Formula, Case, Method, Remark, Result
the reaction CH3CCH* → CH2CCH* + H* on Si-terminated TaSi2(10-12), -, r²SCAN+rVV10//rev-vdW-DF2, the same calculation in rev-vdW-DF2 missed its lab check, forward activation barrier from the adsorbed reactant 0.71 eV; apparent activation energy relative to the gas-phase reactant -2.00 eV
the reaction MoBr* → Mo* + Br* on Si-terminated tetragonal MoSi2(112) precovered with 7.3 Si per nm², 1.24 nm² cell, optB88-vdW//rev-vdW-DF2, "the same calculation in rev-vdW-DF2 missed its lab check on clean surfaces' barriers; the search may have missed a lower arrangement of the layer; only an estimate, as no saddle converged", "forward activation barrier from the adsorbed reactant 0.39 eV; change in apparent activation energy relative to the clean surface, both measured from the gas phase -0.42 eV"
the reaction SiHF3* → SiF3* + H* on Si-terminated Mo5Si3(110), -, RPBE//rev-vdW-DF2, "the saddle is mainly another motion than the bond's breaking; the reactant is unbound in this method, so this means little", forward activation barrier from the adsorbed reactant 0.29 eV
RuH(PF3)4(a) → Ru(PF3)4(a) + H(a) on the Ru(0001) facet, -, optB88-vdW//rev-vdW-DF2, "the same calculation in rev-vdW-DF2 missed its lab check; a bond is so stretched that an adsorbate may be little more than its pieces; the barrier may be too low, as DFT didn't follow the whole path", forward activation barrier from the adsorbed reactant 0.43 eV